Calculations on CuAl2CrTi2S8 (space group Cm) (temperature: 300 K) with r²SCAN yield a frequency at which the normalised accumulated lattice thermal conductivity reaches 50% of 51 cm^-1 and a frequency at which the normalised accumulated lattice thermal conductivity reaches 90% of 94 cm^-1.